Computed values

r²SCAN+rVV10 run on HgGeSe3 [C222] finished: conduction-band effective mass = 0.15 mₑ
r²SCAN+rVV10 run on silver tungsten sulfide (Ag2WS4) [I-42m] finished: conduction-band effective mass = 1.99 mₑ
r²SCAN run on PbLaSbO6 [P312] finished: conduction-band effective mass = 0.54 mₑ
r²SCAN+rVV10 run on RbI2Cl [R3m] finished: conduction-band effective mass = 1.00 mₑ
r²SCAN run on MgZn2O3 [Cmc21] finished: conduction-band effective mass = 0.29 mₑ
r²SCAN run on beta-gallium(III) selenide [Cc] finished: conduction-band effective mass = 0.20 mₑ
r²SCAN+rVV10 run on Ge4Te3I2 [Cm] finished: conduction-band effective mass = 0.49 mₑ
r²SCAN+rVV10 run on InSeBr [Pmn21] finished: conduction-band effective mass = 0.28 mₑ
r²SCAN+U run on cuprous chromite (CuCrO2) [I41/amd] finished: conduction-band effective mass = 1.65 mₑ
r²SCAN run on KBeSb [P4/nmm] finished: conduction-band effective mass = 0.33 mₑ
r²SCAN run on silver selenide (Ag2Se) [Pbcm] finished: conduction-band effective mass = 0.34 mₑ [measured: Ag2Se (P212121): electron mass 0.12 m_e]
r²SCAN+D4 run on Bi2AlSe4Br [C2/m] finished: conduction-band effective mass = 0.33 mₑ